Simulation summary

1. wurtzite-derived ZnSiN₂, silver on the zinc site, substitution level 1/8: r2SCAN cell spin magnetic moment 1 μ_B, maximum spin magnetic moment on a single atom 0.263 μ_B
2. CaPdO₃ (Cmcm, orthorhombic), neutral palladium on the calcium site, 30-atom simulation cell: r2SCAN cell spin magnetic moment 2 μ_B, maximum spin magnetic moment on a single atom 1.096 μ_B